baddeleyite titanium dioxide
functional: r²SCAN
elastic constant C11: 361 GPa
elastic constant C12: 140 GPa
elastic constant C13: 67.7 GPa
elastic constant C22: 399 GPa
elastic constant C23: 137 GPa
elastic constant C33: 285 GPa